HSE06 ΔSCF on r2SCAN geometries gives Ge on Si's site next to In on Si's site in diamond cubic Si (Fd-3m) (charge -1, atom: Ge with 3 Si at 2.37 Å and 1 In at 2.55 Å, part of the defect) (remark: such values missed their lab check; one k-point can split like atoms by about 0.3 eV) a ΔE<sub>B</sub>(Ge 2p) relative to Ge_Si (q = 0) of -0.76 eV.

RPBE gives Ru2 cluster adsorbed on the bare TiN(111) surface with Ti termination (lowest-energy isomer identified, without surface reaction) (remark: the same calculation in r2SCAN+rVV10 missed its lab check; the slab's magnetism may be an artefact) a ΔE per atom relative to bulk metal of 0.04 eV and an E<sub>bind</sub> per atom, free-atom reference (positive = stable) of 5.94 eV.

r²SCAN predicts that Er on Cu's site in Cu2O (Pn-3m) has a nearest-neighbor Er-O distance (charge state +2) of 2.11 Å, an off-center distance of the Er dopant, charge state +2 of 1.13 Å, a nearest-neighbor Er-O distance (charge state +1) of 2.12 Å, an off-center distance of the Er dopant, charge state +1 of 1.09 Å, a nearest-neighbor Er-O distance (charge state 0) of 2.12 Å and an off-center distance of the Er dopant, charge state 0 of 1.07 Å.

RPBE predicts that off-center substitutional C at the Mo site in Mo (Im-3m) (remark: not checked against measurements) has a site energy of C relative to its most favourable site, E<sub>f</sub> − E<sub>f</sub>,min of 1.27 eV.

r2SCAN on HSE06 geometries predicts that Si on Zr's site in monoclinic ZrO2 (P21/c) (charge -1, spin 1/2, about C1 symmetry, nucleus: O with 1 Si at 1.67 Å and 2 Zr at 2.12 to 2.20 Å, 1.67 Å from the atom with the most spin) (remark: in a test radical the isotropic part was over 25% off the all-electron value) has an isotropic hyperfine interaction with the oxygen-17 nucleus of -52.0 MHz and an anisotropic part b of the ¹⁷O hyperfine interaction (A∥ = a<sub>iso</sub> + 2b) of -9.26 MHz.

scalar-relativistic Hartree-Fock gives an isolated Re⁰–Pb⁰ atom pair (pair energy minus the sum of the isolated-atom energies, lowest state found) (remark: not checked against measurements) an interaction energy at a separation of 0.45 Å of 8074.9 eV, an interaction energy at a separation of 0.5 Å of 5597.2 eV, an interaction energy at a separation of 0.6 Å of 2898.8 eV, an interaction energy at a separation of 0.7 Å of 1621.2 eV, an interaction energy at a separation of 0.8 Å of 948.6 eV and an interaction energy at a separation of 0.9 Å of 575.6 eV.

LAK on r2SCAN geometries gives an O atom (bonded to 1 In, 1 Ga and 1 Zn; 3.21 Å from the defect) at an O vacancy holding one H (charge -1; as H on metal; the missing O was bonded to 2 Ga and 1 Zn; nearest metals Ga at 1.8 Å, Zn at 1.9 Å, Ga at 2.7 Å, Ga at 3.1 Å and Ga at 3.4 Å) in amorphous 1:1:4 indium-gallium-zinc oxide (remark: such values missed their lab check; a learned potential made the glass; it may ionize in a larger cell; metals trap two of the electrons, and in HSE06 such forms are almost never as stable as charge +1) a nuclear quadrupole coupling constant C_Q of ¹⁷O of 4.99 MHz.

optB88-vdW//rev-vdW-DF2 gives SiH3Cl adsorbed on Si-terminated ZrSi2(021) (axes c < a < b) (remark: the same calculation in rev-vdW-DF2 missed its lab check) an E<sub>ads</sub> (negative if bound) of -0.52 eV and a formation energy referenced to gas-phase SiH<sub>4</sub>, HCl and H<sub>2</sub> of -1.30 eV.